First-principles data

- Hf₂TiSe₆ (space group C2/m, No. 12): rev-vdW-DF2 average DOS within approximately ±0.4 eV of the Fermi level 0.237 states/eV per atom